Crystal  Case  Functional  Remark  Isotropic HFCC of ²⁹Si [MHz]  Anisotropic part b of the silicon-29 hyperfine interaction (where A∥ = a + 2b) [MHz]
elemental silicon-I  gold substitutional neighboring a lithium interstitial (Au_Si–Li_i), charge +1, spin 3/2, about C3v symmetry, nucleus: Si with 4 Si at 2.34 to 2.35 Å, 6.08 Å from the atom with the most spin, mean of 3 alike  HSE06 hybrid DFT  the ground state is unsure; the isotropic part lacks core polarization  -3.88  -1.51